Q: What does PW91 give for WMo3Te6S2 (Pm) (remark: doubtful: it includes the strain energy of another functional's geometry)?
A: The energy of mixing from WMo3Te8 and WMo3S8 in the Pmm2 structure is 24.22 meV/atom.